Simulation summary

Crystal, Space group, Functional, Result
Ta-V-W compound Ta4VW3, "Pmmm, #47", r²SCAN, mean Bader basin volume (Ta) 15.7 Å³; mean Bader basin volume (V) 12.5 Å³; mean Bader basin volume (W) 19.4 Å³
copper zinc oxide Cu6ZnO8, "Fm-3m, #225", r²SCAN, mean Bader basin volume (Cu) 13.6 Å³; mean Bader basin volume (Zn) 8.6 Å³; mean Bader basin volume (O) 11.2 Å³
Sc-Ru-Ga compound ScRuGa2, "P2_1/m, #11", r²SCAN, mean Bader basin volume (Sc) 11.2 Å³; mean Bader basin volume (Ru) 20.9 Å³; mean Bader basin volume (Ga) 16.7 Å³
Na2CmF6, P-3, r²SCAN, mean Bader basin volume (Na) 8.2 Å³; mean Bader basin volume (Cm) 13.9 Å³; mean Bader basin volume (F) 13.5 Å³
C3H4AgN3, "Pna2_1, #33", r²SCAN+rVV10, mean Bader basin volume (Ag) 22.7 Å³; mean Bader basin volume (C) 7.9 Å³; mean Bader basin volume (N) 12.4 Å³; mean Bader basin volume (H) 5.9 Å³
scandium indium silicide Sc6InSi2, "Immm, #71", r²SCAN, mean Bader basin volume (Sc) 15.7 Å³; mean Bader basin volume (In) 40.3 Å³; mean Bader basin volume (Si) 28.7 Å³
V-Fe-Ni compound VFe2Ni9, "P4/mmm, #123", r²SCAN, mean Bader basin volume (V) 9.0 Å³; mean Bader basin volume (Fe) 10.1 Å³; mean Bader basin volume (Ni) 11.2 Å³
La-Rh-Ga compound La5Rh3Ga2, "I2_13, #199", r²SCAN, mean Bader basin volume (La) 24.4 Å³; mean Bader basin volume (Rh) 27.1 Å³; mean Bader basin volume (Ga) 22.3 Å³
Ba-Au-In compound Ba2AuIn, "P4/mmm, #123", r²SCAN, mean Bader basin volume (Ba) 29.3 Å³; mean Bader basin volume (Au) 37.2 Å³; mean Bader basin volume (In) 44.5 Å³
Pb2OI2, "C2/m, #12", r²SCAN+rVV10, mean Bader basin volume (Pb) 27.3 Å³; mean Bader basin volume (O) 17.4 Å³; mean Bader basin volume (I) 48.3 Å³
Ba-Ag-Ga compound BaAg3Ga, "Imma, #74", r²SCAN, mean Bader basin volume (Ba) 29.6 Å³; mean Bader basin volume (Ag) 25.2 Å³; mean Bader basin volume (Ga) 19.9 Å³
Rb2Bi2(SeO3)3F2, Cm, r²SCAN, mean Bader basin volume (Rb) 24.5 Å³; mean Bader basin volume (Bi) 17.6 Å³; mean Bader basin volume (Se) 16.4 Å³; mean Bader basin volume (O) 15.7 Å³; mean Bader basin volume (F) 14.4 Å³